DFT results

DFT (PBE) run on Co1 Pd2 Pt1 Si4 (Pm, no. 6) finished: formation energy = -0.58 eV/atom
DFT (PBEsol) run on Ag1 Cl2 Cu1 (P4/mmm, no. 123) (remark: doubtful: it includes the strain energy of another functional's geometry) finished: formation energy = -0.26 eV/atom
DFT (r2SCAN) run on O5 Ta2 (Pbam, no. 55) (remark: doubtful: it includes the strain energy of another functional's geometry) finished: formation energy = -3.00 eV/atom; vs expt.: O5 Ta2 (phase not stated): formation enthalpy -486 kcal/mol (298 K)
MACE-MPA-0 (machine-learned potential) run on Ba3 O5 Ti1 (I4/mcm, no. 140) finished: formation energy = -3.01 eV/atom
PET-OMat-S (machine-learned potential) run on PdIn4 (C2/m) finished: formation energy = -0.15 eV/atom
DFT-LDA run on Fe5 Mn1 Se6 (P3̄m1, no. 164) finished: formation energy = -0.19 eV/atom
DFT (r2SCAN) run on C3 Pb2 Si3 Sn2 (R3m, no. 160) finished: formation energy = 0.65 eV/atom
DFT (r2SCAN) run on HfSn2GeO8 (Pmmm) finished: formation energy = -2.35 eV/atom
DFT-LDA run on Ba2 La1 O9 Ru3 (P3̄m1, no. 164) finished: formation energy = -2.26 eV/atom
DFT (PBEsol) run on Ta3NbC4 (C2/m) finished: formation energy = -0.67 eV/atom
PET-OMAD-S (machine-learned potential) run on As1 Ga1 In1 Sb1 (P3m1, no. 156) finished: formation energy = -0.16 eV/atom
DFT (PBEsol) run on As2 In5 P1 Sb2 (R3m, no. 160) finished: formation energy = -0.12 eV/atom
DFT (PBE) run on C5 Si4 Sn1 (P3m1, no. 156) (remark: doubtful: it includes the strain energy of another functional's geometry) finished: formation energy = 0.06 eV/atom
PET-OMAD-S (machine-learned potential) run on Bi1 Na3 Se3 (P2₁3, no. 198) finished: formation energy = -0.83 eV/atom
DFT (PBE) run on Cd2SeTe (P3m1) finished: formation energy = -0.52 eV/atom
DFT (PBE) run on ZrSi3C2Ge2 (P3m1) finished: formation energy = 0.13 eV/atom